First-principles data

Compound; Space group; Functional; Calculated smallest valence-to-conduction band gap at the same k-point [eV]
Na2Pb2S3; No. 12; r2SCAN+rVV10+SOC; 1.241
CaSn4Se3S2; No. 8; sX-LDA; 0.540